Relaxed structures from a DFT study of amorphous Ir50Ti50; melt-quenched

They can include metastable forms, forms that only their symmetry keeps from distorting, and reference structures, such as a clean host or a free molecule. Many lattices were held, and may come from another functional. Learned potentials proposed many of the starting structures, and made any amorphous part.

A cell of the glass (70 Ir and 70 Ti atoms), relaxed in PBEsol with its volume free:
140
Lattice="12.9223 0 0 0 12.9223 0 0 0 12.9223" pbc="T T T"
Ti 0.986 6.085 0.035
Ti 11.267 2.084 0.116
Ti 2.211 10.117 0.095
Ir 1.743 12.595 0.066
Ti 6.647 8.674 0.167
Ir 8.972 7.567 0.288
Ir 11.306 6.189 0.434
Ir 0.062 8.41 0.35
Ir 4.561 0.112 0.559
Ir 6.993 0.976 0.816
Ir 5.035 2.813 0.842
Ti 5.074 5.439 0.777
Ir 8.91 4.975 1.029
Ir 2.478 3.891 1.21
Ir 12.771 4.111 1.176
Ir 9.185 2.36 1.288
Ir 12.089 12.098 1.269
Ir 0.381 1.462 1.412
Ti 10.802 8.935 1.413
Ir 8.332 10.182 1.376
Ti 8.986 12.646 1.711
Ti 2.832 1.318 1.88
Ti 4.405 8.943 2.036
Ir 1.932 8.537 2.1
Ir 3.148 11.331 2.094
Ti 5.951 11.565 2.208
Ti 6.906 3.745 2.31
Ti 7.378 6.743 2.274
Ti 3.074 6.251 2.362
Ti 10.728 3.962 2.503
Ti 12.777 6.871 2.598
Ir 9.968 6.723 2.745
Ti 0.061 10.381 2.863
Ir 10.397 10.998 3.039
Ir 6.608 9.054 3.123
Ti 11.406 0.656 3.182
Ir 5.613 1.47 3.213
Ti 4.087 3.544 3.256
Ti 0.318 2.731 3.449
Ir 1.343 4.93 3.531
Ir 5.426 5.64 3.523
Ti 8.518 1.83 3.618
Ir 1.142 12.652 3.576
Ti 8.991 8.876 3.723
Ti 2.358 10.052 4.23
Ti 3.67 12.847 4.207
Ti 8.723 4.866 4.3
Ir 11.56 8.303 4.271
Ir 4.82 10.621 4.4
Ti 7.905 11.43 4.382
Ir 11.598 5.41 4.485
Ir 1.925 7.496 4.511
Ti 4.457 7.701 4.709
Ir 2.408 2.464 4.824
Ir 10.717 2.807 4.861
Ir 9.756 0.134 4.984
Ir 6.848 3.321 4.957
Ir 7.155 7.133 5.185
Ti 11.011 10.699 5.287
Ir 12.761 1.251 5.463
Ti 2.888 5.237 5.477
Ir 7.066 0.59 5.657
Ti 9.647 7.09 5.666
Ti 4.898 2.038 5.828
Ti 6.411 9.406 5.852
Ti 0.062 6.723 6.035
Ir 0.412 9.403 5.97
Ti 5.591 5.158 6.124
Ti 0.833 11.936 6.092
Ti 0.459 3.853 6.177
Ir 8.979 9.428 6.371
Ti 8.786 2.351 6.549
Ti 10.527 4.827 6.611
Ir 2.991 10.635 6.609
Ti 5.278 12.038 6.637
Ir 3.086 0.544 6.675
Ir 8 5.057 6.918
Ti 2.578 7.956 6.86
Ti 11.199 0.358 7.203
Ir 3.08 3.262 7.347
Ir 5.125 7.27 7.284
Ti 8.868 11.963 7.298
Ir 11.555 2.851 7.676
Ir 1.635 5.513 7.737
Ir 11.254 10.764 7.676
Ti 1.04 1.457 7.791
Ti 11.039 8.181 7.834
Ir 5.881 3.331 7.878
Ti 7.553 7.853 8.007
Ir 6.925 10.553 8.043
Ti 4.543 9.544 8.269
Ti 6.928 0.843 8.355
Ti 1.029 10.006 8.385
Ir 0.412 7.632 8.611
Ti 2.893 12.019 8.724
Ti 4.133 5.104 8.803
Ir 9.658 6.353 8.824
Ti 9.461 3.849 8.95
Ti 12.141 5.116 8.943
Ir 0.014 12.399 8.894
Ir 9.454 1.23 8.976
Ti 4.079 1.72 9.145
Ir 9.227 9.629 9.12
Ir 3.141 7.42 9.212
Ti 7.017 5.362 9.358
Ir 5.355 12.197 9.508
Ti 1.666 3.469 9.595
Ti 10.607 11.97 9.934
Ir 7.38 2.711 10.006
Ir 11.838 9.522 10.009
Ti 11.818 2.054 10.06
Ir 1.625 0.961 10.33
Ir 8.047 11.926 10.267
Ir 1.32 5.842 10.428
Ti 6.452 9.802 10.437
Ir 7.781 7.7 10.587
Ir 3.698 9.73 10.592
Ir 1.33 11.099 10.734
Ti 5.088 7.159 10.829
Ir 5.289 4.271 10.96
Ti 11.778 7.279 11.008
Ti 1.458 8.429 10.955
Ti 5.878 1.239 11.344
Ir 9.725 3.175 11.314
Ti 3.65 12.367 11.318
Ir 12.144 4.362 11.428
Ti 9.508 5.698 11.388
Ir 12.349 0.13 11.602
Ti 9.301 9.607 11.635
Ir 3.463 2.302 11.71
Ti 8.772 0.916 11.76
Ti 3.152 4.972 11.878
Ti 1.017 2.642 12.196
Ti 12.324 10.48 12.233
Ir 6.989 5.949 12.348
Ti 7.331 3.442 12.464
Ir 10.048 11.775 12.539
Ti 7.046 11.645 12.567
Ir 3.627 7.624 12.835
Ir 4.807 10.352 12.888

A cell of the glass (70 Ir and 70 Ti atoms), relaxed in PBEsol with its volume free:
140
Lattice="12.9056 0 0 0 12.9056 0 0 0 12.9056" pbc="T T T"
Ir 11.015 2.092 0.24
Ir 6.296 6.903 0.223
Ir 10.47 8.76 0.321
Ti 12.55 6.812 0.351
Ir 5.075 11.52 0.383
Ir 9.137 12.617 0.641
Ti 9.916 4.415 0.763
Ir 3.082 3.502 0.918
Ti 0.215 3.725 1.024
Ti 6.808 0.597 1.206
Ir 0.8 1.261 1.253
Ti 5.306 9.149 1.277
Ti 5.387 4.896 1.436
Ti 3.206 0.792 1.476
Ir 7.506 3.263 1.604
Ir 7.953 8.448 1.62
Ti 2.078 8.548 1.704
Ir 0.769 11.226 1.826
Ti 11.446 0.122 1.882
Ti 2.059 5.681 1.861
Ir 7.993 5.804 1.96
Ir 4.129 6.952 2.157
Ti 12.172 9.179 2.212
Ti 9.561 10.425 2.172
Ti 3.225 11.05 2.183
Ir 7.116 11.073 2.189
Ti 10.146 7.093 2.255
Ti 9.367 1.888 2.353
Ir 12.007 5.385 2.372
Ti 5.06 2.416 2.547
Ir 5.162 12.617 2.925
Ir 11.829 2.574 2.964
Ti 2.092 2.913 3.144
Ir 0.43 7.389 3.331
Ir 9.114 12.549 3.455
Ti 0.768 0.112 3.562
Ti 9.939 4.4 3.643
Ir 11.538 11.186 3.602
Ir 3.907 4.603 3.693
Ti 6.746 9.134 3.713
Ir 3.99 9.195 3.669
Ir 7.182 1.518 3.844
Ti 6.85 4.269 3.97
Ir 9.552 8.77 4.128
Ir 3.13 0.885 4.171
Ir 5.72 6.719 4.216
Ti 1.304 10.029 4.298
Ti 8.298 6.618 4.469
Ti 2.834 7.142 4.486
Ti 0.507 4.913 4.576
Ti 11.041 0.911 4.822
Ir 11.046 6.463 4.793
Ti 6.958 11.91 4.843
Ir 0.663 2.209 4.987
Ti 4.137 11.377 5.003
Ti 5.256 2.228 5.212
Ir 8.715 3.04 5.291
Ti 11.737 9.07 5.327
Ti 9.657 10.962 5.596
Ir 11.444 3.699 5.74
Ir 0.807 7.832 5.901
Ti 4.845 5.151 6.033
Ir 7.549 9.372 6.001
Ir 8.819 0.495 6.125
Ir 2.946 2.945 6.068
Ir 12.216 11.609 6.065
Ti 1.632 12.668 6.096
Ti 5.153 8.352 6.198
Ir 2.955 9.583 6.326
Ir 2.132 5.474 6.433
Ir 4.125 0.363 6.621
Ir 7.167 6.54 6.715
Ti 9.532 7.918 6.757
Ir 9.567 5.194 6.919
Ir 12.258 1.337 7.084
Ti 7.191 3.859 7.136
Ti 12.105 6.181 7.069
Ir 5.531 10.913 7.188
Ti 6.684 0.54 7.329
Ti 0.605 3.568 7.304
Ti 9.916 2.374 7.502
Ti 0.717 9.977 7.496
Ir 5.103 2.603 7.711
Ir 8.176 11.256 7.793
Ti 2.483 7.55 7.886
Ir 10.93 9.767 7.905
Ti 10.69 12.438 7.975
Ir 4.895 6.764 8.095
Ti 2.443 1.483 8.196
Ti 3.227 11.373 8.247
Ti 3.31 4.356 8.406
Ir 0.615 12.288 8.371
Ti 6.968 8.673 8.476
Ir 12.87 7.971 8.793
Ti 11.036 4.54 8.915
Ti 7.963 6.056 9.129
Ir 10.208 7.159 9.092
Ir 4.992 0.239 9.193
Ti 0.9 5.633 9.307
Ti 8.514 0.59 9.364
Ir 8.327 3.492 9.378
Ir 5.652 4.554 9.52
Ti 12.524 1.502 9.563
Ti 4.216 8.829 9.655
Ir 1.286 3.317 9.827
Ti 9.447 10.65 9.844
Ti 6.455 11.152 9.847
Ir 1.683 10.143 10.054
Ti 6.377 2.247 10.172
Ir 3.829 2.444 10.179
Ir 3.372 6.294 10.163
Ti 12.349 11.349 10.294
Ir 2.172 0.184 10.366
Ir 10.395 2.287 10.389
Ir 6.05 6.935 10.542
Ir 8.281 8.686 10.682
Ti 11.332 8.732 10.825
Ir 4.036 11.166 10.773
Ir 11.971 6.265 10.892
Ti 1.447 7.819 11.01
Ir 10.109 12.694 11.119
Ir 9.647 4.854 11.223
Ti 12.189 3.816 11.414
Ir 7.142 0.096 11.543
Ir 5.771 9.322 11.62
Ti 4.084 4.392 11.682
Ti 4.51 0.507 11.806
Ti 7.078 4.736 11.832
Ir 12.674 0.382 11.887
Ti 1.95 2.122 12.012
Ir 1.519 5.264 12.121
Ti 8.561 2.254 12.252
Ti 8.854 6.98 12.323
Ir 3.066 9.447 12.453
Ti 1.741 11.769 12.452
Ti 3.772 7.108 12.571
Ir 0.282 9.407 12.609
Ti 7.887 10.426 12.588
Ir 5.59 2.559 12.757
Ti 11.314 11.156 12.824

A cell of the glass (70 Ir and 70 Ti atoms), relaxed in PBEsol with its volume free:
140
Lattice="12.9043 0 0 0 12.9043 0 0 0 12.9043" pbc="T T T"
Ti 4.208 2.782 0.018
Ir 11.019 7.492 0.091
Ti 11.092 10.603 0.056
Ti 10.297 4.946 0.355
Ti 8.643 8.508 0.593
Ir 8.069 5.871 0.655
Ti 11.559 0.745 0.758
Ir 12.763 5.513 0.796
Ti 1.802 1.577 0.91
Ir 6.33 4.034 0.962
Ir 4.414 0.47 1.1
Ir 2.487 9.562 1.142
Ti 8.79 2.312 1.214
Ir 0.639 11.966 1.503
Ir 12.22 3.053 1.578
Ti 4.188 5.203 1.697
Ir 9.574 12.144 1.701
Ir 6.969 12.748 1.728
Ti 4.552 8.116 1.897
Ti 4.65 10.777 1.931
Ir 1.791 4.055 1.965
Ti 1.812 6.862 2.085
Ir 10.308 9.462 2.152
Ir 12.256 7.629 2.339
Ir 6.909 7.565 2.366
Ti 7.607 10.432 2.532
Ti 6.125 2.29 2.704
Ir 9.615 6.855 2.723
Ir 10.133 4.218 2.777
Ti 2.651 12.553 2.788
Ti 0.768 9.647 2.922
Ir 3.434 2.1 3.047
Ti 11.57 11.68 3.016
Ir 10.588 1.542 3.072
Ti 7.383 5.109 3.163
Ti 0.29 1.392 3.255
Ti 12.363 5.42 3.504
Ti 5.353 12.813 3.742
Ti 8.465 0.31 3.779
Ir 3.038 8.652 3.821
Ir 2.86 5.79 4.029
Ir 5.733 9.525 3.952
Ir 5.112 4.274 4.063
Ir 9.452 10.825 4.228
Ir 8.54 2.921 4.303
Ti 5.196 7.005 4.521
Ti 8.113 8.234 4.46
Ti 11.03 8.322 4.482
Ir 0.72 11.999 4.456
Ti 1.981 3.413 4.578
Ir 3.562 11.146 4.573
Ir 0.683 7.638 4.75
Ti 11.362 3.194 5.029
Ti 9.459 5.496 4.967
Ti 11.212 0.174 5.332
Ti 4.501 2.192 5.349
Ir 6.803 1.15 5.421
Ti 6.934 11.169 5.582
Ti 2.522 0.328 5.675
Ir 0.403 1.772 5.72
Ti 1.578 9.917 5.86
Ir 11.926 10.488 5.93
Ti 6.878 3.803 5.971
Ir 11.725 5.758 6.021
Ir 7.077 6.286 5.993
Ti 1.339 5.684 6.227
Ir 3.122 7.42 6.155
Ti 4.436 9.533 6.38
Ir 9.007 12.535 6.36
Ti 4.15 4.773 6.454
Ti 9.488 9.878 6.462
Ir 4.85 12.607 6.544
Ti 9.169 2.145 6.658
Ir 9.437 7.389 6.783
Ir 6.901 8.943 6.77
Ti 12.349 8.119 7.032
Ir 2.496 2.896 7.115
Ti 0.017 3.764 7.44
Ir 10.084 4.297 7.542
Ir 0.888 12.756 7.587
Ir 11.52 1.604 7.677
Ti 5.155 7.053 7.706
Ir 5.114 2.437 7.823
Ti 6.912 0.631 7.949
Ir 3.003 10.964 7.925
Ti 11.261 11.961 8.013
Ir 0.47 10.131 8.27
Ir 8.07 11.029 8.313
Ir 2.716 5.549 8.375
Ti 7.838 5.63 8.403
Ti 2.187 8.212 8.354
Ti 3.477 0.618 8.548
Ti 5.639 11.119 8.467
Ir 7.612 3.122 8.636
Ir 0.052 6.26 8.567
Ir 10.699 9.459 8.552
Ir 9.292 0.569 8.911
Ti 10.574 6.64 8.909
Ti 8.235 8.54 8.928
Ir 5.445 4.766 9.024
Ir 4.628 9.033 9.336
Ti 0.866 1.646 9.399
Ti 11.267 3.178 9.604
Ti 3.312 3.402 9.891
Ir 0.903 4.152 9.938
Ti 1.558 11.786 9.993
Ir 6.505 7.11 10.164
Ti 12.573 8.588 10.19
Ir 9.466 4.651 10.261
Ti 3.951 6.779 10.265
Ti 5.552 1.724 10.396
Ir 11.877 11.085 10.396
Ti 9.38 11.252 10.435
Ir 7.071 12.591 10.383
Ir 4.172 11.611 10.502
Ti 11.277 0.568 10.642
Ir 1.488 6.83 10.64
Ti 8.496 2.093 10.726
Ti 6.729 9.672 10.933
Ir 9.963 8.853 11.006
Ti 2.651 9.301 11.102
Ir 2.991 1.21 11.202
Ti 12.022 5.663 11.209
Ti 7.022 4.393 11.299
Ti 8.776 6.731 11.297
Ir 4.59 4.897 11.725
Ir 0.535 0.198 11.902
Ti 0.12 2.903 12.042
Ir 10.55 2.758 12.075
Ir 9.282 0.264 12.232
Ir 0.681 10.401 12.223
Ti 2.028 5.015 12.449
Ti 5.811 12.025 12.433
Ir 4.821 9.527 12.475
Ir 6.696 1.694 12.602
Ti 6.036 7.024 12.632
Ir 8.115 10.823 12.745
Ti 2.853 11.838 12.715
Ir 3.306 7.155 12.823
Ti 0.587 7.995 12.812
